crystal & space group & case & theory & remark & result \\
\hline
In3Al2N3As2 & Cm, No. 8 & neutral interstitial F atom, 30-atom simulation cell & HSE & - & density of states within about 0.4 eV of the Fermi level 0.050 states/eV per atom \\
rhombohedral LaNiO3 & - & - & r²SCAN & - & formation energy -2.54 eV per atom \\
FePt2Au & P4/mmm & - & r²SCAN & - & formation energy -0.20 eV per atom \\
Bi5Sb7 & - & (010)-oriented slab, film thickness ca. 13 Å, Miller–Bravais indices {11-20} in the underlying hexagonal lattice & HSE & - & ionization potential 4.48 eV \\
CaNiO3 & R-3c, No. 167 & Y-on-Ca substitution, site fraction 1/8 & HSE & - & calculated widest gap near the Fermi level 0.382 eV; calculated gap between filled and empty levels 0.000 eV \\
rubidium hexafluorobismuthate & R-3, No. 148 & neutral missing F atom, 24-atom simulation cell & GGA-PBEsol & - & net spin moment of the cell 1 μB; largest spin moment on one atom 0.167 μB \\
SrZnSi & P63/mmc & (11-20) surface, 8.5 Å film & optB86b-vdW & doubtful: it includes the strain energy of another functional's geometry & surface energy 1.09 J/m² \\
WSnS4 & Cm & sheet, 4 layers & rVV10 & - & density of states within about 0.2 eV of the Fermi level 0.354 states/eV per atom \\
NbRuCu & I4mm & (110) surface, 9.1 Å film & BEEF-vdW & - & density of states within about 0.2 eV of the Fermi level 0.751 states/eV per atom \\
Y3Sc2Al2N7 & C2/m & O substituting for N (next to 3 Al and 3 Y), 1 in 21 & HSE & - & calculated widest gap near the Fermi level 0.985 eV; calculated gap between filled and empty levels 0.000 eV \\
Mg2Cd3S3Se2 & R3m & (11-20) surface, 8.3 Å film & r²SCAN & - & surface energy 0.45 J/m² \\
Ti2TaZn6 & P6/mmm, No. 191 & neutral missing Ti atom, 27-atom simulation cell & GGA-PBEsol & - & density of states within about 0.4 eV of the Fermi level 0.677 states/eV per atom \\
Sr2PdGe2 & C2/m, No. 12 & - & HSE & - & density of states within about 0.2 eV of the Fermi level 0.424 states/eV per atom \\
MgYCu2 & Fm-3m, No. 225 & Pd-on-Cu substitution, doped with 6.25% palladium & HSE & - & density of states within about 0.4 eV of the Fermi level 0.580 states/eV per atom \\
NaGdSe2 (11-20) & R-3m, No. 166 & film 4.1 angstroms in thickness & GGA-PBEsol & - & net magnetic moment 1.75 μB per atom \\
HfGe2BiO8 & - & (100)-oriented slab, around 10 Å in thickness & r²SCAN & - & calculated band gap 0.00 eV \\
AlGeTe3 & P-31m, No. 162 & freestanding sheet, 2 layers thick & r2SCAN+D3(BJ) & - & mean electron effective mass 0.23 electron masses \\
CsRbPdSe2 & Imm2, No. 44 & neutral missing Rb atom, vs. pure elements, 35 atoms/cell & MACE-MPA-0 (machine-learned potential) & - & formation energy 1.53 eV \\
Rb2TiCl4Br2 & I4/mmm & (100) surface, 14.3 Å film & LDA & - & electron affinity 4.95 eV \\
Sn7Ge6Si3 & P3m1, No. 156 & - & r²SCAN & - & lattice constant a 4.244 Å; lattice constant c 28.12 Å \\
Ti3AlO & Cmcm & - & WC & - & calculated band gap 0.00 eV \\
CoCu7 (010) & P2_1/m, No. 11 & film 5.0 angstroms in thickness & GGA-PBEsol & doubtful: the result may have an error that comes from the set-up or the analysis & largest spin moment on one atom 1.721 μB \\
Sc4Zr (110) & I4/m, No. 87 & film 15.2 angstroms in thickness & HISS & - & work function 2.99 eV \\
TiNbCo2Si2 & Cm, No. 8 & - & HSE & - & density of states within about 0.4 eV of the Fermi level 0.445 states/eV per atom; energy of mixing from NbCoSi and TiCoSi in the R-3m structure 2.186 meV/atom \\